Computed values

r2SCAN predicts that the (100) surface of GdB6 (space group Pm-3m) (ending in B over 4 B) has a work function φ of 3.9 eV. When GdB6 (Pm-3m) is measured, the work function is 2.78 eV (thermionic).
r2SCAN gives the hexagonal HfRuP (10-10) surface (top layer Ru, then P) a work function φ of 4.0 eV.
r2SCAN predicts that the La2NiRhZn4 (001) surface (space group Amm2) (top layer half a layer of La, then La, 2 Zn and Rh) has a work function φ of 2.5 eV.
r2SCAN predicts that the NiAuF (041) surface (space group Cmc2_1) (top layer half a layer of Ni, then AuF) has a work function φ of 4.7 eV.